compound, theory, result
hcp Os(0001)/cubic Nb3Pt(111), r²SCAN+rVV10, W_sep 5.13 J/m2; shortest nearest-neighbor distance across the interface 2.53 angstrom; contact potential difference Φ(Os) − Φ(Nb3Pt) 1.52 eV
P63/mmc AgCoO2(0001) on P42/mmc PtS(101), r²SCAN+rVV10, W_sep 1.59 J/m2; shortest nearest-neighbor distance across the interface 2.69 angstrom; interface dipole barrier -0.958 eV